Calculated properties

Crystal & Symmetry & Case & Method & Share of the heat-carrying phonons' scattering that is by four-phonon collisions at 300 K by the Boltzmann equation in r2SCAN+U [%] & Free path beyond which half of the heat is carried at 300 K by the Boltzmann equation in r2SCAN+U [nm] \\
\hline
lanthanum molybdenum oxide LaMoO$_{3}$ & Pnma & temperature: 300 & r2SCAN+U & 7.9 & 46.2 \\